Computed values

Zr2NiS4 [Cm] was studied in DFT-r2SCAN, where its a-axis length equals 13.23 angstrom, its unit-cell parameter b equals 3.687 angstrom, its c lattice constant equals 6.313 angstrom, its density equals 4.532 g/cm^3, its average nearest-neighbor distance ⟨dNN⟩ equals 2.361 angstrom and its conventional unit cell angle β equals 118.5 degrees.